DFT results

With r²SCAN, we obtain for Be4LiP3(30-1) (Cm, No. 8) a surface energy of 0.56 J/m2.
With r²SCAN+rVV10, we obtain for P2SZn4(100) (P4_32_12, No. 96) a surface energy of 0.75 J/m2.
With r²SCAN, we obtain for RhSbY(201) (Pnma, No. 62) a surface energy of 1.20 J/m2.
Calculations on the (01-12) surface of CsMg(BF4)3 (R-3) with r²SCAN yield a surface energy of 0.22 J/m2.
With r²SCAN, we obtain for the (11-20) surface of hexagonal Mn3Sn (P63/mmc) a surface energy of 1.23 J/m2.
With r²SCAN, we obtain for the (0001) surface of Sc4NbS8 (R-3m) a surface energy of 0.43 J/m2.
With r²SCAN, we obtain for AlMn3Ti2(20-23) (P6_3/mmc, No. 194) a surface energy of 2.13 J/m2.
With r²SCAN, we obtain for CaMg3P4Zn2(01-12) (P-3m1, No. 164) a surface energy of 0.60 J/m2.
Calculations on C2Re3W(10-12) (P3m1, No. 156) with r²SCAN yield a surface energy of 3.85 J/m2.
With r²SCAN, we obtain for Bi2F10K2Tl(211) (P4/m, No. 83) (remark: perhaps lowered by a distortion) a surface energy of 0.32 J/m2.
With r²SCAN, we obtain for HgMnTe(103) (P4/nmm, No. 129) (remark: perhaps lowered by a distortion) a surface energy of 0.24 J/m2.
With r²SCAN, we obtain for α-cristobalite O2Si(101) a surface energy of 1.19 J/m2. When O2Si (phase not stated) is measured, the mean surface energy is 0.307 J/m² (silica).
With r²SCAN, we obtain for ordered PrMn2Ge0.25Si0.75C(110) (Pm, No. 6) a surface energy of 1.30 J/m2.
Calculations on C5HfW4(01-15) (R-3m, No. 166) with r²SCAN yield a surface energy of 3.01 J/m2.
With r²SCAN+rVV10, we obtain for the (100) surface of KBiTc2O6 (Pmn21) a surface energy of 1.19 J/m2.
With r²SCAN+rVV10, we obtain for Ag2GeMo2S3(001) (Pm, No. 6) a surface energy of 0.82 J/m2.